Computed values

transition state of the gas-phase reaction CoCp2 + SiH(NH2)3 → CoHCp + Si(NH2)3(cyclo[CHCHCHCHCH]), quartet path; second reactant: a molecular model of a hydride on nitride; surface modeled: silicon nitride
functional: ωB97X-D3(BJ)
remark: another of the model's groups binds in the highest saddle, which may lie too low
Si-C distance (forming bond): 2.08 Å
Si-C Mayer bond order (forming bond): 0.73

the first transition state in the aqueous cleavage of the Si-C bond of Si(NH2)3-CH2SiH3 (a cluster model of SiCN) by HF, 3 further explicit waters, etchant at 1 mol/L, associative path; at this point: Si-F forms
functional: B3LYP-D4/C-PCM
Si-C distance (bond to the leaving group): 1.878 Å
magnitude of the imaginary frequency: 149 cm-1
Si-F distance (forming bond): 2.333 Å
angle between the forming bond and the bond to the leaving group: 173 degrees

gaseous Si(iBu)4
functional: PBE0-D3(BJ)
Si-C distance (centre to ligand): 1.893 Å
intrinsic atomic orbital charge on the central Si: 1.09 e
Bader charge on the central Si: 2.80 e

gaseous SiCp⁺, singlet, cation of: (cyclopentadienyl)silicon
functional: ωB97X-D3(BJ)
Si-C distance (center to ligand): 2.139 Å